Calculated properties

r2SCAN predicts that orthorhombic MgScHf2N4 (Imma, no. 74) has a states at Fermi level with spin-orbit coupling of 0.14 per eV per atom and a cohesive energy with spin-orbit coupling of 6.50 eV/atom.
r²SCAN+rVV10 predicts that monoclinic TiSnSe4 (P2/m, no. 10) has a states at Fermi level with spin-orbit coupling of 0.25 per eV per atom.
r2SCAN gives cubic NiAlSn (F-43m, no. 216) a states at Fermi level with spin-orbit coupling of 0.33 per eV per atom.
r2SCAN predicts that orthorhombic Mn2FeIrP2 (Pmc21, no. 26) has a states at Fermi level with spin-orbit coupling of 0.55 per eV per atom and a cohesive energy with spin-orbit coupling of 4.60 eV/atom.
r2SCAN predicts that orthorhombic TaFeGe (Pnma, no. 62) has a states at Fermi level with spin-orbit coupling of 0.44 per eV per atom.
r²SCAN+rVV10 gives BaZnSb2 (P4/nmm) a states at Fermi level with spin-orbit coupling of 0.15 per eV per atom.
r2SCAN gives Mn2Pu3N6 (I4/mmm) a states at Fermi level with spin-orbit coupling of 0.67 per eV per atom.
r2SCAN predicts that monoclinic Y6PtSe5 (C2/m, no. 12) has a states at Fermi level with spin-orbit coupling of 0.28 per eV per atom.
r2SCAN predicts that HfNi6Sn (P4/mmm) has a states at Fermi level with spin-orbit coupling of 0.24 per eV per atom.
r2SCAN predicts that monoclinic Co5Ir3 (C2/c, no. 15) has a states at Fermi level with spin-orbit coupling of 0.90 per eV per atom and a cohesive energy with spin-orbit coupling of 5.26 eV/atom.
r2SCAN gives Hf6AlSn (P4/mmm) a states at Fermi level with spin-orbit coupling of 0.80 per eV per atom.
r2SCAN gives orthorhombic Nb3Ni2Pt3 (Immm, no. 71) a states at Fermi level with spin-orbit coupling of 0.86 per eV per atom and a cohesive energy with spin-orbit coupling of 5.96 eV/atom.
r2SCAN gives cubic Hf3Si (Pm-3m, no. 221) a states at Fermi level with spin-orbit coupling of 0.61 per eV per atom and a cohesive energy with spin-orbit coupling of 5.96 eV/atom.
r2SCAN predicts that orthorhombic Au5Zn (Cmmm, no. 65) has a states at Fermi level with spin-orbit coupling of 0.31 per eV per atom.
r2SCAN predicts that orthorhombic SrIr2In3 (Cmcm, no. 63) has a states at Fermi level with spin-orbit coupling of 0.47 per eV per atom.
r2SCAN predicts that Y5Al2Bi (I4/mcm) has a states at Fermi level with spin-orbit coupling of 0.72 per eV per atom.
r2SCAN gives WMoRhPt (Pmmm) a states at Fermi level with spin-orbit coupling of 0.62 per eV per atom.
r2SCAN gives Sc2AuZn2 (Cm) a states at Fermi level with spin-orbit coupling of 0.60 per eV per atom.
r2SCAN predicts that NiIrAs6 (C2/m) has a states at Fermi level with spin-orbit coupling of 0.38 per eV per atom.
r2SCAN gives orthorhombic LiRh3Sn5 (Pbcm, no. 57) a states at Fermi level with spin-orbit coupling of 0.28 per eV per atom.
r2SCAN gives orthorhombic Mg11Ir4In9 (Cmmm, no. 65) a states at Fermi level with spin-orbit coupling of 0.34 per eV per atom.
r²SCAN+rVV10 predicts that monoclinic LaTh4Se5 (C2/m, no. 12) has a states at Fermi level with spin-orbit coupling of 0.65 per eV per atom.
r2SCAN predicts that monoclinic Ca6Ag3Sn5 (Cm, no. 8) has a states at Fermi level with spin-orbit coupling of 0.39 per eV per atom.
r2SCAN predicts that Ca5Pd6Sn6 (Im-3m) has a states at Fermi level with spin-orbit coupling of 0.33 per eV per atom.